Computed values

compound & symmetry & functional & result \\
\hline
MgWCo4Ga2 & P4/mmm & DFT-PBEsol & average DOS within approximately ±0.2 eV of the Fermi level 0.520 states/eV per atom; spin polarization near the Fermi level 63.22 %; highest spin moment of any atom 0.567 μ_B \\
MgRuIrSn & F-43m & optB88-vdW & calculated bandgap energy 0.00 eV \\